Simulation summary

formula & space group & system & functional & result \\
\hline
LuScTi$_4$Co$_6$ & I4/mmm & at 7.5 gigapascals & MACE-MPA-0 (machine-learned potential) & lowest zone-centre optic mode frequency (negative when imaginary) 81.88 cm^-1 \\
LaPdNiP$_2$ & I$\bar{4}$m2 & - & GGA-PBEsol & lowest zone-centre optic mode frequency (negative when imaginary) 93.61 cm^-1; phonon-limited basal-plane resistivity at 300 K 33.35 uOhm cm; phonon resistivity ρ$_{ph}$ parallel to c at T = 300 K 19.69 uOhm cm; electron-phonon coupling constant λ 0.371; electronic mean free path ℓ at 300 K 6.552 nm \\
AcSCl & F-43m & -1% biaxial strain in the (111) plane & r²SCAN & lowest zone-centre optic mode frequency (negative when imaginary) 150.6 cm^-1; mean electronic dielectric constant ε$_∞$ 4.345; long-wavelength index of refraction (isotropic average) 2.084; extraordinary minus ordinary refractive index -0.001 \\
Al$_4$SbN$_3$ & P2$_1$ & - & HSE & lowest zone-centre optic mode frequency (negative when imaginary) 102.0 cm^-1 \\
ordered Ge$_{0.3}$Si$_{0.7}$ & I$\bar{4}$m2 & - & GFN1-xTB (tight binding) & lowest zone-centre optic mode frequency (negative when imaginary) 66.10 cm^-1 \\
L12 Pt$_3$Ag & Pm$\bar{3}$m & (001) biaxial strain, ε = +2.4% & r²SCAN & lowest zone-centre optic mode frequency (negative when imaginary) 100.1 cm^-1 \\
SiCl4 & I-42m & on the lattice of SiBr4 & PET-MAD-S 1.6+D3(BJ) (machine-learned potential) & lowest zone-centre optic mode frequency (negative when imaginary) 35.46 cm^-1 \\
Ti$_2$Ag & I4/mmm & -0.5% [001] uniaxial strain & EAM (force field) & lowest zone-centre optic mode frequency (negative when imaginary) 113.3 cm^-1 \\
V$_3$B$_4$ & Immm & - & GGA-PBEsol & lowest zone-centre optic mode frequency (negative when imaginary) 253.2 cm^-1 \\
AgInGeSe$_4$ & I$\bar{4}$ & +1.5% [001] uniaxial strain & HSE & lowest zone-centre optic mode frequency (negative when imaginary) 47.23 cm^-1 \\
BiTeO & I4/mmm & - & PET-OMAD-S (machine-learned potential) & lowest zone-centre optic mode frequency (negative when imaginary) 47.07 cm^-1 \\
In$_2$P$_3$N$_5$ & I$\bar{4}$m2 & at 2 gigapascals & PET-OMat-S (machine-learned potential) & lowest zone-centre optic mode frequency (negative when imaginary) -446.1 cm^-1 \\
YPb2SbO6 & C2/m & +1.5% shear strain between [001] and [010] & MACE-MPA-0 (machine-learned potential) & lowest zone-centre optic mode frequency (negative when imaginary) -35.36 cm^-1 \\
ordered WSi$_{0.5}$Ge$_{1.5}$ & C2 & - & MACE-MPA-0 (machine-learned potential) & lowest zone-centre optic mode frequency (negative when imaginary) 70.10 cm^-1 \\
Nb5Ru & P4/mmm & +1.6% uniaxial strain along [100], other dimensions held & r²SCAN & lowest zone-centre optic mode frequency (negative when imaginary) 75.29 cm^-1 \\
CaPtGeH & P4/nmm & - & MACE-MPA-0 (machine-learned potential) & lowest zone-centre optic mode frequency (negative when imaginary) 81.80 cm^-1 \\
Ca$_2$TaNO$_3$ & Cmcm & - & GGA-PBEsol & lowest zone-centre optic mode frequency (negative when imaginary) -160.8 cm^-1 \\
Li2MgSiSe4 & I-4 & - & r²SCAN & lowest zone-centre optic mode frequency (negative when imaginary) 71.33 cm^-1 \\
Na$_3$WO$_3$F$_3$ & R3 & +2.4% [0001] uniaxial strain & GGA-PBEsol & lowest zone-centre optic mode frequency (negative when imaginary) 124.2 cm^-1; mean electronic dielectric constant ε$_∞$ 2.472; long-wavelength index of refraction (isotropic average) 1.572; extraordinary minus ordinary refractive index -0.083 \\
H$_5$NBr$_2$ & Imm2 & at 2 gigapascals & rVV10 & lowest zone-centre optic mode frequency (negative when imaginary) 78.82 cm^-1 \\
PtSBr$_2$ & P2$_1$/m & +2% (100) biaxial strain, out-of-plane dimension fixed & rVV10 & lowest zone-centre optic mode frequency (negative when imaginary) 34.15 cm^-1 \\
ordered GaP$_{0.25}$As$_{0.5}$Sb$_{0.25}$ & I$\bar{4}$ & - & GGA-PBEsol & lowest zone-centre optic mode frequency (negative when imaginary) 70.01 cm^-1; mean phonon thermal conductivity κ$_{ph}$ at a temperature of 300 K 20.69 W/(m·K); phonon thermal conductivity perpendicular to the c-axis at 300 K 21.41 W/(m·K); c-axis lattice thermal conductivity at 300 K 19.25 W/(m·K); κ$_l$,avg (300 K, no isotope scattering) 21.09 W/(m·K) \\
FeNi$_3$Al$_4$ & P4/mmm & - & PET-OMAD-S (machine-learned potential) & lowest zone-centre optic mode frequency (negative when imaginary) 121.4 cm^-1 \\
Sn$_2$TaSe$_4$Te$_2$ & C2/m & (001) biaxial strain, ε = +1% & rVV10 & lowest zone-centre optic mode frequency (negative when imaginary) -72.39 cm^-1 \\